## AgCaSr [C2/m], (110) surface plane, 8.1 Å film
HSE06 results
calculated E_gap: 0.00 eV

## RuW2Se4 [P-1], (100) surface plane, 13.1 Å film
GW (G0W0 from r²SCAN) results
calculated minimum direct band gap: 1.542 eV

## ScYO3 [R3], neutral vacant scandium site (site 2 of 2), 30-atom cell
r2SCAN results
net spin magnetization integrated over the cell: 3 μ_B
largest on-site spin moment: 0.764 μ_B

## ZrSr6O8 [Fm-3m]
PBEsol results
average electronic part of the relative permittivity: 3.698
n∞ (orientational average): 1.923
refractive index difference ne − no: 0.000

## Ni2CoMgC [P4/mmm]
LDA results
DOS within ~0.4 eV of EF: 0.651 states/eV per atom

## VTe2 [P-3m1], titanium substituting for vanadium, 1 in 9
MS-B86bl results
DOS within ~0.4 eV of EF: 0.582 states/eV per atom
spin polarization P close to the Fermi level: 59.67 %
net spin magnetization integrated over the cell: 10.9 μ_B
largest on-site spin moment: 1.628 μ_B

## ordered KAlSe0.5S1.5 [P1]
PBEsol results
electron band mass: 0.31 m_e

## PtCaSi [P2_13], gallium substituting for silicon, 1 in 16
r2SCAN results
a-axis length: 6.354 Å
avg. dopant–NN distance (3 neighbors): 2.414 Å
relative variation of the volume per atom: 0.460 %